Calculated properties

cubic LaFeS3 (space group Pm-3m, no. 221) by HSE03 → net spin moment 0.93 μB/atom
orthorhombic TiNbGe2Si2 (space group F222, no. 22) by r²SCAN → formation enthalpy -0.42 eV/atom
trigonal PbGe2SiO8 (space group P3, no. 143) by PBE → electron effective mass m* 0.76 m0
NaSnSb (space group P63mc) by RPBE → bulk modulus B_0 21 GPa